First-principles data

With PBEsol on HSE06 geometries, we obtain for the S_O–Sr_Hf pair in monoclinic hafnium(IV) oxide [P2_1/c] (charge +1, spin 1/2, on the O site with 3 Hf at a mean 2.08 Å, about C1 symmetry) (remark: this charge is never the stable one) a summed spin population Σρ(Hf) of 0.03 electrons, a summed spin population Σρ(O) of 0.51 electrons, a summed spin population Σρ(S) of 0.44 electrons and a summed spin population Σρ(Sr) of 0.02 electrons.